Cu3SmBa2O7 (Pmmm) by r²SCAN => Weiss constant θ without 4f-electron moments -171 K
Ba2TbReO6 (Fm-3m) by r²SCAN (remark: With all its spins parallel, the crystal lies 12 meV per spin above this order in r2SCAN, which is far more than in the model. So its spins don't follow the model, and none of these values can be relied on) => Weiss constant θ without 4f-electron moments 49 K
Er3NiGaS7 (P63) by r²SCAN => Weiss constant θ without 4f-electron moments -124 K
ReHoSr2O6 (Fm-3m) by r²SCAN => Weiss constant θ without 4f-electron moments 186 K